First-principles data

compound & case & functional & remark & log10 of the forward rate constant in s⁻¹ at 200 °C & log10 of the forward rate constant in s⁻¹ at 300 °C & log10 of the forward rate constant in s⁻¹ at 400 °C \\
\hline
HCHO* → CH₂* + O* on Ru(0001) precovered with 11.8 O/nm² & in-plane cell area 1.02 nm² & harmonic transition-state theory on RPBE//rev-vdW-DF2 & the barrier may be too high, as the path starts above the reactants' lowest state; the layer rearranges into a higher form than its reference, and a lower one may exist; the reactant is unbound in this method, so this means little & -1.2 & 1.3 & 3.1 \\